Computed values

Crystal & Space group & Case & Theory & DOS within ~0.2 eV of E_F [states/eV per atom] \\
\hline
kotulskite (palladium monotelluride) & P63/mmc & (10-10) facet, 10.8 Å thick film & r2SCAN+rVV10 & 0.457 \\